Simulation summary

1. abstraction reaction HfF4 + H → HfF3 + HF in the gas phase: ωB97M-V//ωB97X-D3(BJ) κ_Eck at 100 °C for the highest-lying TS 1, κ_Eck at 200 °C for the highest-lying TS 1, κ_Eck at 300 °C for the highest-lying TS 0.99, κ_Eck at 400 °C for the highest-lying TS 0.98
2. amorphous In-Ga-Zn oxide (In:Ga:Zn = 1:1:4), Ga atom (neighbours O at 1.83, 1.86 and 1.92 Å; H at 1.56 Å; nearest metal Zn at 2.85 Å; 1.56 Å from the defect) at interstitial H (charge -1; as H on metal; nearest metals Ga at 1.6 Å, Zn at 2.6 Å, Zn at 2.9 Å, Zn at 3.0 Å and Zn at 3.0 Å): DFT (r2SCAN) (remark: not checked against measurements; a learned potential made the glass; usually not the lowest form at this charge; without the cell's charged background, about 0.2 eV higher per unit of positive charge; with the core hole its sign may differ) Ga 1s binding energy shift in the initial-state approximation, relative to the Ga mean in the pristine film 0.12 eV, Ga 1s binding energy shift without final-state effects, relative to the same atom in the absence of the defect -0.16 eV
3. amorphous InGaZnO4, O atom (bonded to 2 In and 1 Ga; 3.49 Å from the defect) at an O vacancy holding one H (charge -1; as H on metal; the missing O was bonded to 3 In and 1 Ga; nearest metals In at 1.6 Å, In at 1.8 Å, In at 2.2 Å, Zn at 3.5 Å and Ga at 3.6 Å): DFT (r2SCAN) (remark: such values missed their lab check; a learned potential made the glass; metals trap two of the electrons, and in HSE06 such forms are almost never as stable as charge +1) oxygen-17 quadrupolar coupling C_Q 5.13 MHz, EFG asymmetry parameter η 0.45
4. SnF4(001), reaction Sn* + 4 F* + 2 pyridine(g) → Sn vacancy + SnF4(py)2(g) (py = pyridine) at a top Sn atom (originally bonded to 6 F), 1.65 nm² cell: r²SCAN+rVV10 (remark: not checked against measurements) overall reaction energy per atom removed 1.79 eV